First-principles data

Crystal, Symmetry, Functional, Result
Ti8Ga2C3N3, "P-3m1, no. 164", r²SCAN, main component V_zz of the EFG tensor at Ga -14.9 ×10²¹ V/m²; Ga quadrupolar asymmetry parameter η_Q 0.00; abs(C_Q) for Ga 61.6 MHz; position of the highest-frequency peak in the gallium NQR spectrum 30.8 MHz
ordered In0.75Ga1.25O3, "Ia-3d, no. 230", r²SCAN, main component V_zz of the EFG tensor at In 5.76 ×10²¹ V/m²; In quadrupolar asymmetry parameter η_Q 0.94; abs(C_Q) for In 108 MHz; position of the highest-frequency peak in the indium NQR spectrum 16.6 MHz; main component V_zz of the EFG tensor at O 3.32 ×10²¹ V/m²; O quadrupolar asymmetry parameter η_Q 0.20
Na2SrCeTe4, "P2/m, no. 10", r2SCAN+rVV10, main component V_zz of the EFG tensor at Sr 1.49 ×10²¹ V/m²; Sr quadrupolar asymmetry parameter η_Q 0.58; abs(C_Q) for Sr 11.0 MHz; position of the highest-frequency peak in the strontium NQR spectrum 1.78 MHz
Mg2NiRhP2, "Ibam, no. 72", r²SCAN, main component V_zz of the EFG tensor at Mg -1.47 ×10²¹ V/m²; Mg quadrupolar asymmetry parameter η_Q 0.19; abs(C_Q) for Mg 7.07 MHz; position of the highest-frequency peak in the magnesium NQR spectrum 2.11 MHz; main component V_zz of the EFG tensor at Ni -2.21 ×10²¹ V/m²; Ni quadrupolar asymmetry parameter η_Q 0.89
PdIn2Sn2, "I4_1/amd, no. 141", r²SCAN, main component V_zz of the EFG tensor at Pd -0.39 ×10²¹ V/m²; Pd quadrupolar asymmetry parameter η_Q 0.00; abs(C_Q) for Pd 6.22 MHz; position of the highest-frequency peak in the palladium NQR spectrum 1.87 MHz; main component V_zz of the EFG tensor at In -14.1 ×10²¹ V/m²; In quadrupolar asymmetry parameter η_Q 0.36
La4Rh3Cu, "Pmm2, no. 25", r²SCAN, main component V_zz of the EFG tensor at Cu 4.97 ×10²¹ V/m²; Cu quadrupolar asymmetry parameter η_Q 0.27; abs(C_Q) for Cu 26.4 MHz; position of the highest-frequency peak in the copper NQR spectrum 13.4 MHz
SrIrZn2, Cmcm, r²SCAN, main component V_zz of the EFG tensor at Sr -7.85 ×10²¹ V/m²; Sr quadrupolar asymmetry parameter η_Q 0.96; abs(C_Q) for Sr 57.9 MHz; position of the highest-frequency peak in the strontium NQR spectrum 8.88 MHz; main component V_zz of the EFG tensor at Zn 6.92 ×10²¹ V/m²; Zn quadrupolar asymmetry parameter η_Q 0.18
Ti3Bi, "P2_1/m, no. 11", r²SCAN, main component V_zz of the EFG tensor at Bi 8.61 ×10²¹ V/m²; Bi quadrupolar asymmetry parameter η_Q 0.09; abs(C_Q) for Bi 87.8 MHz; position of the highest-frequency peak in the bismuth NQR spectrum 14.6 MHz
CH8GaN, C2/c, r2SCAN+rVV10, main component V_zz of the EFG tensor at N -5.06 ×10²¹ V/m²; N quadrupolar asymmetry parameter η_Q 0.46; abs(C_Q) for N 2.50 MHz; position of the highest-frequency peak in the nitrogen NQR spectrum 2.17 MHz; main component V_zz of the EFG tensor at Ga 15.3 ×10²¹ V/m²; Ga quadrupolar asymmetry parameter η_Q 0.12
Y2Al3Ge, Pmm2, r²SCAN, main component V_zz of the EFG tensor at Ge -2.92 ×10²¹ V/m²; Ge quadrupolar asymmetry parameter η_Q 0.57; abs(C_Q) for Ge 13.9 MHz; position of the highest-frequency peak in the germanium NQR spectrum 2.25 MHz
ScZnAlGe2, P3m1, r²SCAN, main component V_zz of the EFG tensor at Sc 0.20 ×10²¹ V/m²; Sc quadrupolar asymmetry parameter η_Q 0.00; abs(C_Q) for Sc 1.06 MHz; position of the highest-frequency peak in the scandium NQR spectrum 0.227 MHz; main component V_zz of the EFG tensor at Zn 1.67 ×10²¹ V/m²; Zn quadrupolar asymmetry parameter η_Q 0.00
Y3Ti2Al9, "Immm, no. 71", r²SCAN, main component V_zz of the EFG tensor at Ti 3.45 ×10²¹ V/m²; Ti quadrupolar asymmetry parameter η_Q 0.80; abs(C_Q) for Ti 20.6 MHz; position of the highest-frequency peak in the titanium NQR spectrum 4.12 MHz